Simulation summary

r2SCAN meta-GGA run on ZnNb₂S₄ in F4̄3m finished: ΔH_f = -1.11 eV/atom
DFT (PBEsol) run on Y₆Se₅ in C2/m finished: net magnetization = 0.00 μB/atom
vdW-DF-cx run on FeOCl-type zirconium nitride iodide finished: calculated smallest direct band-gap energy E_g,dir = 1.21 eV
r2SCAN meta-GGA run on ScZrCN in P4/nmm finished: net magnetization = 0.00 μB/atom
r2SCAN meta-GGA run on Mg₂Zn in I4/mmm finished: net magnetization = 0.00 μB/atom
r2SCAN+rVV10 run on Li2AgAl in F-43m finished: net magnetization = 0.00 μB/atom
DFT (PBEsol) run on ScAlB₄ in P6/mmm, wavelength: 555, thickness: 10 finished: a* (CIE 1976 L*a*b*) = -3, yellowness (b*) = -12, CIE 1976 a,b chroma = 12, flat-surface solar absorptance = 49 %, T_vis (daylight, 10 nm thick film) = 54 %, bandwidth of hyperbolic dispersion = 0.00 eV
r2SCAN meta-GGA run on Mn₃B₄ in Immm finished: crystallographic density D_x = 6.07 g/cm^3, energy relative to the most stable decomposition products = 20 meV per atom, E_coh = 5.31 eV/atom, DOS at the Fermi level = 0.26 per eV per atom; vs measured: density = 5.98 g/cm³ (orthorhombic, theoretical density from lattice)
HSE06 hybrid DFT run on KAgSe in P6₃/mmc finished: calculated electronic band gap = 1.13 eV
r2SCAN+rVV10 run on Sr2Ta2O7 in Cmc21 finished: crystallographic density D_x = 7.10 g/cm^3, energy relative to the most stable decomposition products = -4 meV per atom, E_coh = 7.06 eV/atom
r2SCAN+rVV10 run on SrGaSn in P6₃/mmc, wavelength: 633, thickness: 10 finished: CIE 1976 a,b chroma = 1, flat-surface solar absorptance = 47 %, T_vis (daylight, 10 nm thick film) = 17 %, bandwidth of hyperbolic dispersion = 0.00 eV, absolute reflectance anisotropy between polarizations at 633 nm = 1 points
PBEsol+DMFT at 600 K with a fixed double counting, paramagnetic run on Fe3PtN in Pm-3m, double counting: fixed, kelvin: 600 finished: paramagnetic DMFT band gap = 0.0 eV, DFT+DMFT mass enhancement factor = 4.4, Sommerfeld coefficient γ per formula unit from DMFT = 92.9 mJ/(mol K²), max. long-lived local moment m_z (DMFT, PM phase) = 2.0 μ_B, highest DMFT-calculated instantaneous local moment along the quantization axis = 2.51 μ_B